## Fe$_3$CoB$_4$ (Pm, monoclinic)
PW91 results
DOS within ~0.2 eV of E$_F$: 0.670 states/eV per atom
spin polarization ratio near the Fermi energy: -72.24 %
maximum spin magnetic moment on a single atom: 1.256 μ_B

## Mg$_3$P$_2$ (P$\bar{3}$m1, trigonal)
DFT-PBE results
elastic stiffness coefficient c$_{13}$: 30.70 GPa
elastic stiffness coefficient c$_{33}$: 99.30 GPa
elastic stiffness coefficient c$_{44}$: 31.44 GPa
Hill-averaged Poisson ratio: 0.296
v$_L$ (polycrystal): 6.602 km s⁻¹
polycrystalline transverse sound velocity: 3.556 km s⁻¹

## Sr$_2$RuNbO$_6$ (P4/mmm, tetragonal), under biaxial strain of +1.6% in the (110) plane, other dimensions fixed
DFT-PBE results
average nearest-neighbor distance: 2.156 Å
shortest Nb–X distance (X in the first shell): 1.979 Å
longest Nb bond length in the first coordination shell: 2.033 Å

## KInS$_2$ (R$\bar{3}$m, rhombohedral)
HSE06@PBE results
calculated lowest direct bandgap: 3.126 eV

## NaLaTi$_2$O$_6$ (I$\bar{4}$2m, tetragonal)
PBEsol+U results
calculated bandgap energy: 2.4 eV

## CsK (Pm-3m), -1% biaxial strain in the (001) plane
LAK results
DOS within ~0.2 eV of E$_F$: 0.895 states/eV per atom
mean Fermi velocity ⟨v$_F$⟩: 4.731 10⁵ m/s
E$_{strain}$: -0.021 meV atom⁻¹
mean biaxial stress (tension positive): 0.005 GPa

## Cu2InAlO4 (Imm2), -1% biaxial strain in the (100) plane
DFT-PBE results
conduction-band effective mass: 0.54 m_e

## Hf$_2$ZrS$_6$ (R$\bar{3}$, rhombohedral), under biaxial strain of +2% in the (0001) plane
vdW-DF-cx results
lowest ω$_{opt}$(Γ) (< 0 if imaginary): 53.14 1/cm

## TiIr$_2$NiSi$_4$ (Pm, monoclinic)
DFT-r2SCAN results
remark: doubtful: it includes the strain energy of another functional's geometry
E$_{form}$: -0.4 eV per atom

## BaSc2HfO6 (P4/mmm)
HSEsol results
calculated bandgap energy: 2.7 eV

## MoTiS$_4$ (P$\bar{4}$m2, tetragonal)
PET-OMat-S (machine-learned potential) results
lowest ω$_{opt}$(Γ) (< 0 if imaginary): -93.23 1/cm

## GeSiCSn (R3m, rhombohedral)
DFT (LDA) results
E$_{form}$: 0.5 eV per atom

## GaAlAsSb (P3m1), +1.6% uniaxial strain along [0001]
DFT (LDA) results
E$_{strain}$: 2.550 meV atom⁻¹
uniaxial stress (+ tensile, − compressive): 2.011 GPa

## W$_2$MoSi$_6$ (C222, orthorhombic), under biaxial strain of +0.8% in the (100) plane
DFT-r2SCAN results
atomic volume: 14 Å3/atom

## MoReS$_3$Se, 2D form, biaxial strain ε$_∥$ = +1%
DFT-PBEsol results
remark: doubtful
workfunction: 4.2 eV

## AuAg$_2$Sn$_3$ (Cmmm, orthorhombic)
PET-OMat-S (machine-learned potential) results
lowest ω$_{opt}$(Γ) (< 0 if imaginary): -25.51 1/cm